DFT results

Formula; Symmetry; System; Functional; Remark; Result; measured
β-Si3N4; -; -; WC; -; "theoretical maximum gap around the Fermi energy 4.021 eV; theoretical energy gap between occupied and unoccupied states 4.021 eV"; Si3N4 (c (cubic), Fd-3m): band gap 4.8 eV
TiZr2HfO8; Pm; copper incorporated on the titanium sublattice, substituted fraction x = 1/4; DFT-HSE06; -; "theoretical maximum gap around the Fermi energy 2.499 eV; theoretical energy gap between occupied and unoccupied states 0.294 eV; net μ_spin per cell 1 μ_B; largest local spin magnetic moment μ_spin 0.815 μ_B"; -
ordered In0.25Ga0.75Se; P3m1; ε_biaxial = -1%, strain plane (0001); DFT-HSE06; -; "theoretical maximum gap around the Fermi energy 1.621 eV; theoretical energy gap between occupied and unoccupied states 1.621 eV"; -
K2TaNbO6; Pm; neutral O vacancy (site 5 of 5), 30-atom cell; HSEsol; doubtful: the moment doesn't fit the electron count, so bands are partly filled on this k-mesh; "theoretical maximum gap around the Fermi energy 2.637 eV; theoretical energy gap between occupied and unoccupied states 0.000 eV; net μ_spin per cell 0.755 μ_B; largest local spin magnetic moment μ_spin 0.144 μ_B"; undoped KTa0.5Nb0.5O3 (alloy): band gap 3.6 eV